First-principles data

## alpha-quartz GeO$_{2}$, boron on the germanium site (BGe), charge 0, spin 1/2, about C1 symmetry, nucleus: Ge with 4 O at 1.74 Å, 4.43 Å from the atom with the most spin
DD-PBE0 on HSE06 geometries results
quadrupole coupling eQVzz/h of ⁷³Ge: 9.31 MHz
net spin on the atom (in its Voronoi cell): 0.000 electrons